We ran r2SCAN meta-GGA on Ce₂MnN₃ (Immm) and found that its root-mean-square displacement of Ce along one axis at 298 K is 0.058 angstrom, its root-mean-square displacement of Mn along one axis at 298 K is 0.059 angstrom and its root-mean-square displacement of N along one axis at 298 K is 0.076 angstrom.